When HfScN2 (P4/mmm, No. 123) is calculated with SCAN (remark: doubtful: it includes the strain energy of another functional's geometry), the enthalpy of mixing ΔH_mix from the Fm-3m end members HfN and ScN is -78.57 meV atom⁻¹.